With optB88-vdW//rev-vdW-DF2, we obtain for *N₂H₄ → *NH₂NH + *H on C₆H₆*-precovered Mo(321), 1.2 C₆H₆* nm⁻² (slab area 1.67 × 10⁻¹⁴ cm² per cell) (remark: the same calculation in rev-vdW-DF2 missed its lab check on clean surfaces' barriers; any barrier to entering the layer is left out) a transition-state energy referenced to the vapor-phase reactant of -1.17 eV.
With RPBE//rev-vdW-DF2, we obtain for the reaction Rh(EtCp)(cod)* → Rh(cyclo[CH2CH2CHCHCH2CHCHCH])(EtCp)* + H* on Rh(111) precovered with 7.6 O per nm² (1.57 nm² cell, cod: 1,5-cyclooctadiene) (remark: the layer has a lower arrangement that the search missed; the layer rearranges into a higher form than its reference, and a lower one may exist; the search may have missed a lower arrangement of the layer; any barrier to entering the layer is left out) a transition-state energy referenced to the vapor-phase reactant of 1.76 eV.
With RPBE//rev-vdW-DF2, we obtain for *N₂H₄ → *NH₂NH + *H on CH₃*-precovered Ru(0001), 5.9 CH₃* nm⁻² (slab area 1.02 × 10⁻¹⁴ cm² per cell) (remark: any barrier to entering the layer is left out) a transition-state energy referenced to the vapor-phase reactant of 0.54 eV.
With rev-vdW-DF2, we obtain for the reaction Ir(CH2CHCHCH2)(Cp)* → Ir(CH2CHCCH2)(Cp)* + H* on Ir(111) precovered with 7.4 O per nm² (slab area 1.61 × 10⁻¹⁴ cm² per cell) (remark: this method missed its lab check on clean surfaces' barriers; any barrier to entering the layer is left out) a transition-state energy referenced to the vapor-phase reactant of -0.60 eV.